At the r²SCAN level, a recoiling S atom in WS2 (2H polytype, bonded to 3 W, 150-atom cell at 0 K, at r2SCAN+rVV10's lattice, kicked about 3° off the line of one of its bonds, away from that neighbour, 98° from pointing at a bonded neighbour, 133° from the c axis, on a line that passes 0.3 Å from the S atom 4.8 Å ahead, one trajectory after a recoil of 9.95 eV) (remark: not checked against measurements) shows a potential energy over the perfect crystal's (at the trajectory's highest frame) of 9.27 eV.
According to PBEsol on r2SCAN geometries, the Al primary knock-on atom (PKA) in aluminum oxide (Al2O3) (α-Al2O3 structure type, 6 coordinating O atoms, supercell of 190 atoms at 0 K, launched along [1 -0.12 -0.88 -0.05] with 81 eV of kinetic energy, 38° from the vector to a coordinating atom, Al atom 2.7 Å ahead lying 0.8 Å off the recoil line, individual trajectory) (remark: not checked against measurements) has a potential energy over the perfect crystal's (at the trajectory's highest frame) of 52.90 eV.
At the RPBE on r2SCAN geometries level, a recoiling Si atom in SiGe (F-43m) (bonded to 4 Ge, 144-atom cell at 0 K, kicked along [1 1 0.17], 28° from pointing at a bonded neighbour, on a line that passes 0.5 Å from the Si atom 3.9 Å ahead, one trajectory after a recoil of 22.6 eV) (remark: not checked against measurements) shows a potential energy over the perfect crystal's (at the trajectory's highest frame) of 15.28 eV.
According to r2SCAN molecular dynamics, the O primary knock-on atom (PKA) in magnesium oxide (MgO) (Fm-3m) (single 35.7 eV recoil along [-0.38 0.53 1] in a 184-atom cell at 0 K, 6-fold Mg coordination, launched 33° from the vector to a bonded neighbour, initial line of flight passing 1.1 Å from the Mg atom 1.8 Å ahead) has a potential energy over the perfect crystal's (at 2.71 fs) of 2.27 eV, a potential energy over the perfect crystal's (at 3.8 fs) of 4.84 eV, a potential energy over the perfect crystal's (at 5.49 fs) of 10.19 eV, a potential energy over the perfect crystal's (at 8.62 fs) of 13.32 eV, a potential energy over the perfect crystal's (at 12.32 fs) of 13.74 eV and a potential energy over the perfect crystal's (at 19.3 fs) of 18.00 eV.
According to r2SCAN molecular dynamics, the Ge primary knock-on atom (PKA) in germanium (Ge) (Fd-3m) (single 51.4 eV recoil along [-0.04 -0.73 1] in a 144-atom cell at 0 K, 4-fold Ge coordination, launched 35° from the vector to a bonded neighbour, initial line of flight passing 0.6 Å from the Ge atom 4.0 Å ahead) has a potential energy over the perfect crystal's (at 669.55 fs) of 21.89 eV, a potential energy over the perfect crystal's (at 999.03 fs) of 15.75 eV and a potential energy over the perfect crystal's (at 1494.67 fs) of 11.79 eV.
According to r2SCAN molecular dynamics, the Si primary knock-on atom (PKA) in silicon (Si) (Fd-3m) (single 17.2 eV recoil along [1 -0.62 0.12] in a 144-atom cell at 0 K, 4-fold Si coordination, launched 43° from the vector to a bonded neighbour, initial line of flight passing 1.0 Å from the Si atom 3.7 Å ahead) has a potential energy over the perfect crystal's (at 37.35 fs) of 10.93 eV and a potential energy over the perfect crystal's (at 55.55 fs) of 11.57 eV.
According to PBEsol on r2SCAN geometries, the O primary knock-on atom (PKA) in silica (SiO2) (α-quartz prototype, PKA CN = 2 (Si), N = 180 atoms, T = 0 K, v0 along [0.45 0.55 -1 -0.62], 48° to a PKA→neighbor bond, impact parameter b = 0.6 Å for O 4.5 Å downrange, E_PKA = 22.6 eV, single run) (remark: not checked against measurements) has a potential energy over the perfect crystal's (at the trajectory's highest frame) of 15.34 eV.
According to PBEsol on r2SCAN geometries, the N primary knock-on atom (PKA) in aluminum nitride (AlN) (P63mc) (hexagonal wurtzite lattice, struck atom bound to 4 aluminum atoms, cell of 192 atoms at 0 K, a single 22.6 eV recoil in the [0.45 -1 0.55 0.56] direction, 32° from heading straight for a bonded atom, initial line of flight missing the aluminum atom 1.6 Å ahead by 1.0 Å) (remark: not checked against measurements) has a potential energy over the perfect crystal's (at the trajectory's highest frame) of 17.56 eV.
At the PBEsol on r2SCAN geometries level, the N primary knock-on atom (PKA) in silicon nitride (Si3N4) (single run in a 182-atom β-Si3N4 supercell at 0 K, primary knock-on atom on a threefold axis with 3 Si nearest neighbours, launched with 17.2 eV roughly 3° off [0001], 87° from head-on with one of them, on a line missing the N atom 2.9 Å ahead by 0.1 Å) (remark: not checked against measurements) shows a potential energy over the perfect crystal's (at the trajectory's highest frame) of 13.72 eV.